low-density amorphous structure of InGaZnO₄ at 5.53 grams per cubic centimetre, Zn atom (with a share of the trapped electrons; neighbours O at 2.00, 2.07 and 2.21 Å; nearest metal Zn at 2.49 Å; 4.1 Å from the defect) at interstitial H (charge -1; as a hydroxyl; nearest metals Ga at 2.4 Å, Zn at 2.5 Å, Zn at 2.5 Å, Zn at 2.9 Å and Ga at 3.1 Å) by LAK ΔSCF on r2SCAN geometries (remark: not checked against measurements; a learned potential made the glass; it may ionize in a larger cell; metals trap two of the electrons, and in HSE06 such forms are almost never as stable as charge +1; includes a lasting rearrangement of the glass; without the cell's charged background, about 0.2 eV higher per unit of positive charge) → Zn 2p XPS binding energy shift vs. the mean over Zn atoms in the defect-free film -0.07 eV